Crystal	Symmetry	Case	Theory	Remark	Highest-frequency Γ mode without LO–TO splitting [cm-1]
Mg₃HgSe₂Te₂	P3m1, trigonal	lattice fixed to that of Cd₃HgSe₂Te₂	PET-OMat-S (machine-learned potential)	without LO-TO splitting	264